Computed values

compound  symmetry  case  method  net spin magnetic moment per cell [Bohr magnetons]  maximum local spin moment [Bohr magnetons]
orthorhombic Fr$_{4}$AuBr$_{3}$  Cmmm  neutral gold monovacancy (VAu), 32-atom cell  PBEsol  1  0.021